Ge5Si7 in #156, V_Ge[0] defect (site 1 of 5), simulation box of 36 atoms
functional: LDA
remark: doubtful
total spin magnetic moment of the cell: 0.489 μB
highest spin moment of any atom: 0.076 μB

Hf2ZrSe6 in #148, V_Hf[0] defect, simulation box of 36 atoms
functional: PBE+D3(BJ)
remark: doubtful: the moment doesn't fit the electron count, so bands are partly filled on this k-mesh
total spin magnetic moment of the cell: 0.802 μB
highest spin moment of any atom: 0.065 μB

ScCu2InO4 in P-3m1, neutral Cu vacancy, 32-atom cell
functional: PBEsol
remark: doubtful
total spin magnetic moment of the cell: 0.000 μB
highest spin moment of any atom: 0.000 μB

SnGeO4 in #65, Cr_Ge defect, substitution level 1/4
functional: PBE+U
total spin magnetic moment of the cell: 2 μB
highest spin moment of any atom: 2.230 μB

ScHO2 in #36, N_O defect (3-fold site), 12.5% N-doped
functional: r2SCAN+D3(BJ)
total spin magnetic moment of the cell: 1 μB

Al5P2As2Sb in #44, Ge_P defect (site 1 of 2), substitution level 1/6
functional: HSE06
remark: doubtful
total spin magnetic moment of the cell: 0.945 μB

α-trilithium nitride, V_N[0] defect, simulation box of 32 atoms
functional: PBEsol
remark: doubtful
total spin magnetic moment of the cell: 0.265 μB
highest spin moment of any atom: 0.011 μB

CoNiB in #69, V_B[0] defect, 24-atom simulation cell, -2.4% equibiaxial strain parallel to (100), a {001} plane of the underlying tetragonal lattice
functional: PBEsol
remark: doubtful
total spin magnetic moment of the cell: 6.861 μB

BiSb3Se6, Ti_Sb defect (site 1 of 3) in a sheet, substitution level 1/6
functional: LDA
remark: doubtful: the moment doesn't fit the electron count, so bands are partly filled on this k-mesh
total spin magnetic moment of the cell: 0.778 μB
highest spin moment of any atom: 0.700 μB

Ga4Se3S in #156, Hg_Ga defect (site 2 of 4), substitution level 1/16
functional: LDA
remark: doubtful: the moment doesn't fit the electron count, so bands are partly filled on this k-mesh
total spin magnetic moment of the cell: 0.556 μB
highest spin moment of any atom: 0.029 μB

Li8S3O in #221, As_O defect, substitution level 1/4
functional: PBE
total spin magnetic moment of the cell: 0.999 μB
highest spin moment of any atom: 0.294 μB

AuBr, Te substituting for Br in a sheet, 12.5% Te
functional: AM05
remark: doubtful: the moment doesn't fit the electron count, so bands are partly filled on this k-mesh
total spin magnetic moment of the cell: 0.714 μB
highest spin moment of any atom: 0.369 μB

GaAl2B2N5 in #160, C_N defect (site 3 of 5), 20% C-doped
functional: PBE
remark: doubtful
total spin magnetic moment of the cell: 0.210 μB
highest spin moment of any atom: 0.100 μB

BaH2 in Pnma, Y substituting for Ba, 1 in 8
functional: PBEsol
remark: doubtful: the moment doesn't fit the electron count, so bands are partly filled on this k-mesh
total spin magnetic moment of the cell: 0.702 μB
highest spin moment of any atom: 0.038 μB

Mg3ZnO4 in Cmmm, neutral Mg vacancy (site 1 of 2), 32-atom cell
functional: PBE
total spin magnetic moment of the cell: 2 μB
highest spin moment of any atom: 0.165 μB

Lu2TaNbO8 in P2, neutral Lu vacancy (site 1 of 2), 24-atom cell
functional: PBEsol
total spin magnetic moment of the cell: 2.999 μB
highest spin moment of any atom: 0.463 μB